## gas-phase reaction MoO2Br2 + Si(NH2)(OSiH3)3 → MoO2(NH2)Br + SiBr(OSiH3)3, second reactant: a molecular model of an amino group on oxide; surface modeled: silicon oxynitride
ωB97M-V//ωB97X-D3(BJ) results
remark: not checked against measurements
reaction Gibbs energy ΔrG at 300 °C and 1 bar: 18.1 kJ/mol
reaction Gibbs energy ΔrG at 400 °C and 1 bar: 18.5 kJ/mol